r²SCAN gives an O atom (bonded to 2 Ga and 1 Zn; 2.33 Å from the defect) at an O vacancy with one H 2.7 Å away (charge -1; as H on metal; the missing O was bonded to 1 In, 1 Ga and 1 Zn; the metals nearest to the vacant site are In at 1.3 Å, Ga at 1.6 Å, Zn at 2.7 Å, In at 3.1 Å and Ga at 3.4 Å) in non-crystalline InGaZnO4 formed by cooling at 270 kelvin per picosecond (remark: such values missed their lab check; a learned potential made the glass; metals trap two of the electrons, and in HSE06 such forms are almost never as stable as charge +1) a ¹⁷O C_Q of 3.67 MHz and a η (EFG) of 0.50.